Q: What does r2SCAN+D3(BJ) give for a substitutional P impurity at the S site in ZrSSe (space group C2/m) (1 in 12)?
A: The substitution energy is 2.83 eV.

Task: estimate the r2SCAN result for a substitutional As impurity at the O site (site 3 of 3) in Na₁₄Mn₂O₉ (space group P3̄) (1 in 9) (remark: doubtful: it includes the strain energy of another functional's geometry).
Answer: substitution energy 4.60 eV

Q: What does PBE give for Pb substituting for Fe (6-fold site) in BiSbFe2O6 (space group R3) (1 in 8)?
A: The substitution energy is 1.59 eV.

Task: estimate the SevenNet-l3i5 (machine-learned potential) result for a substitutional Al impurity at the Sn site (site 1 of 2) in SnGe₃ (space group Pmn2₁) (1 in 8).
Answer: substitution energy -0.04 eV

Q: What does PBE give for Pd substituting for Ni in NiRuCuAl (space group F-43m) (1 in 8)?
A: The substitution energy is 0.15 eV.

Q: What does PBEsol give for a substitutional Sn impurity at the Si site (site 2 of 5) in Ti₈Si₇Ge (space group C2/m) (1 in 14)?
A: The substitution energy is 1.05 eV.

Q: What does PBE give for a substitutional Ag impurity at the Ni site in RuCoNi₂Si₈ (space group Cmmm) (1 in 4)?
A: The substitution energy is 2.75 eV.

Task: estimate the LAK result for a substitutional Bi impurity at the Te site in Pb₂STe (space group R3̄m) (1 in 7) (remark: doubtful: it includes the strain energy of another functional's geometry).
Answer: substitution energy 2.06 eV

Q: What does r2SCAN give for a substitutional O impurity at the F site in rhombohedral FeF₃ (space group R3̄c) (1 in 24) (remark: not the ground state)?
A: The substitution energy is 2.95 eV.

Q: What does PBE give for Sb substituting for Pb in PbSiC2 (space group P-4m2) (1 in 8) (remark: doubtful: it includes the strain energy of another functional's geometry)?
A: The substitution energy is -0.06 eV.

Q: What does MACE-MPA-0+D3(BJ) (machine-learned potential) give for Cl substituting for S (site 1 of 3) in Hf2ZrS6 (space group P-3m1) (1 in 24)?
A: The substitution energy is -0.72 eV.

Q: What does LDA give for Sb substituting for Ge (site 4 of 9) in Ge9Si (space group R3m) (1 in 36) (remark: doubtful)?
A: The substitution energy is 0.82 eV.

Task: estimate the vdW-DF-C09 result for a substitutional Ta impurity at the Sn site in BaPbSn₂O₆ (space group I4̄2m) (1 in 6) (remark: doubtful: it includes the strain energy of another functional's geometry).
Answer: substitution energy -4.94 eV

Q: What does MACE-MPA-0 (machine-learned potential) give for a substitutional B impurity at the N site (next to 2 Hf, 2 Ti and 2 Zr) in HfZr₂TiN₂ (space group Amm2) (1 in 8)?
A: The substitution energy is 2.59 eV.

Q: What does PET-OMat-S+D3(BJ) (machine-learned potential) give for C substituting for As (6-fold site) in As2S3 (space group C2/m) (1 in 12)?
A: The substitution energy is 2.48 eV.

Q: What does rev-vdW-DF2 give for a substitutional Mo impurity at the vanadium site in CoVTe₄ (space group P6̄m2) (1 in 4)?
A: The substitution energy is 0.27 eV.

Task: estimate the r2SCAN result for a substitutional Si impurity at the Sb site (next to 1 B) in In₃B₂AlSb₆ (space group P2) (1 in 12).
Answer: substitution energy 0.60 eV

Task: estimate the PET-OMat-S (machine-learned potential) result for a substitutional Sb impurity at the Si site in rutile-type SiO₂ (1 in 8).
Answer: substitution energy 7.20 eV

Task: estimate the PET-OMat-S (machine-learned potential) result for Sb substituting for Nb in HfNbS4 (space group P-3m1) (1 in 4) (remark: doubtful: it includes the strain energy of another functional's geometry).
Answer: substitution energy 2.31 eV

Q: What does PBEsol give for a substitutional Mo impurity at the Nb site (site 2 of 2) in LaYNb₂O₈ (space group C2) (1 in 4)?
A: The substitution energy is 3.26 eV.

Q: What does PET-MAD-S 1.6 (machine-learned potential) give for a substitutional Al impurity at the Ge site (site 2 of 3) in Ge₃Bi₂Te₆ (space group Cm) (1 in 9) (remark: doubtful: it includes the strain energy of another functional's geometry)?
A: The substitution energy is -0.59 eV.

Q: What does PBE give for Si substituting for Ga in Ti2GaAs3 (space group P-6m2) (1 in 4)?
A: The substitution energy is 0.40 eV.

Task: estimate the LDA result for a substitutional Al impurity at the Si site (site 3 of 3) in Sn₂Si₃CGe₄ (space group Imm2) (1 in 9) (remark: doubtful: it includes the strain energy of another functional's geometry).
Answer: substitution energy 0.01 eV

Task: estimate the PET-OMat-S (machine-learned potential) result for a substitutional Zr impurity at the Nb site in Nb₂CP MAX phase (1 in 16).
Answer: substitution energy -0.81 eV

Q: What does PBE give for P substituting for S (site 1 of 3) in Mo2S3Se (space group P-3m1) (1 in 18) (remark: doubtful: it includes the strain energy of another functional's geometry)?
A: The substitution energy is 1.62 eV.

Task: estimate the PBE+D4 result for a substitutional P impurity at the As site (site 2 of 5) in In₃Al₂As₅ (space group Cm) (1 in 15).
Answer: substitution energy -0.14 eV

Q: What does PBEsol give for Ga substituting for Co (6-fold site) in Co9S8 (space group Fm-3m) (1 in 18)?
A: The substitution energy is 2.01 eV.

Task: estimate the MACE-MPA-0+D3(BJ) (machine-learned potential) result for a substitutional Si impurity at the Al site in ScAlN₂ (space group R3̄m) (1 in 8).
Answer: substitution energy 1.02 eV

Q: What does r2SCAN+SOC give for a substitutional vanadium impurity at the Ta site in TaNbN₂ (space group P6̄m2) (1 in 9) (remark: doubtful: it includes the strain energy of another functional's geometry)?
A: The substitution energy is 0.07 eV.

Q: What does r2SCAN give for a substitutional Ge impurity at the Bi site in C15 KBi₂ (1 in 16) (remark: doubtful: the k-mesh, or the interpolation on it, may be too coarse)?
A: The substitution energy is 0.94 eV.

Task: estimate the PET-OMat-S (machine-learned potential) result for Bi substituting for Ge (next to 3 Ge and 1 Si) in SiGe (space group P21/m) (under +2% of biaxial strain in the (001) plane ({110} on the underlying cubic axes), 1 in 16).
Answer: substitution energy 1.20 eV

Q: What does MACE-MPA-0 (machine-learned potential) give for a substitutional W impurity at the Mo site in MoRu₇ (space group Cmm2) (1 in 4)?
A: The substitution energy is -0.03 eV.